DFT results

formula & case & theory & remark & ¹⁷⁷Hf Fermi contact hyperfine interaction [MHz] & axial part (A∥ − A_iso)/2 of the ¹⁷⁷Hf hyperfine tensor [MHz] \\
\hline
m-HfO2 & complex of a Ca-for-Hf substitution and a Nb-for-Hf substitution, charge 0, spin 1/2, about C1 symmetry, nucleus: Hf with 7 O at 2.04 to 2.20 Å, 2.09 Å from the atom with the most spin & hybrid DFT (HSE06) & this charge is never the stable one; the isotropic part lacks core polarization & -21.7 & -0.80 \\